Simulation summary

- amorphous SiO₂ with 4.1×10¹⁴ OH/cm², reaction O-[C8H11O2Si]* + MoO2Cl2 → O-MoOCl2(O[C8H11O2Si])* at a full inhibitor layer of trimethoxy(phenyl)silane (bound by SiPh(OMe)3 + H* → SiC8H11O2* + CH4O; 2.1 per nm²), less one molecule per cell,, in-plane cell area 1.45 nm²: r2SCAN+rVV10 (remark: one patch of a glass that a learned potential made; the reference layer relaxed to a lower form; the slab has a lower form) reacting Si-O distance at the transition state (shorter of two) 1.84 Å, reacting Si-O distance at the transition state (longer of two) 1.99 Å, reacting Mo-O distance at the transition state 2.14 Å